First-principles data

When the reaction of MoF* with H* forming Mo* and HF* on Mo(321) is calculated with RPBE//rev-vdW-DF2, the activation energy E_a (reference: reactants adsorbed separately) is 2.30 eV. When the N₂H₄* + Cl* → NH₂NH* + HCl* step on the (111) surface of Ir is calculated with rev-vdW-DF2 (remark: this method missed its lab check; a lower minimum lies just before the saddle), the activation energy E_a (reference: reactants adsorbed separately) is 1.19 eV. When the reaction cyclo[C(CHCH2)CHCHCHCHCH]* + O* → cyclo[C(CHCH)CHCHCHCHCH]* + OH* on Ru(0001) is calculated with RPBE//rev-vdW-DF2, the activation energy E_a (reference: reactants adsorbed separately) is 1.53 eV. When the reaction Rh(EtCp)(cod)* + O* → Rh(cyclo[C(CHCH3)CHCHCHCH])(cod)* + OH* on Rh(111) (cod: 1,5-cyclooctadiene) is calculated with optB88-vdW//rev-vdW-DF2 (remark: the same calculation in rev-vdW-DF2 missed its lab check; the barrier may be too low, as DFT didn't follow the whole path), the activation energy E_a (reference: reactants adsorbed separately) is 1.04 eV.